EtOH adsorbed on GaN(10-10), with one F on each top Ga and one H on each top N, undissociated, 1.01 molecules/nm² by rev-vdW-DF2//r²SCAN+rVV10 (remark: not checked against measurements) → adsorption energy (negative if bound) -0.80 eV
O3 adsorbed on Ru(0001) precovered with 2.9 CH2CHCH2 per nm², 1.02 nm² cell by rev-vdW-DF2 (remark: this method missed its lab check on clean surfaces; a stray imaginary mode, so a lower structure may lie near; an adsorbed state may be short-lived; it may split as it lands) → adsorption energy (negative if bound) -3.64 eV